| compound | symmetry | theory | result |
|---|---|---|---|
| TiAl5 | P6322 | r2SCAN | electron occupation of the 3d subshell per titanium atom 3.1; centroid of the occupied Ti 3d PDOS (E<sub>F</sub> = 0) -1.32 eV; electron occupation of the 3p subshell per aluminum atom 2.1; centroid of the occupied Al 3p PDOS (E<sub>F</sub> = 0) -3.92 eV |
| MgZr2Pd3 | P4/mmm | r2SCAN | NN Mg–Pd separation 2.80 Å; NN Zr–Pd separation 2.84 Å |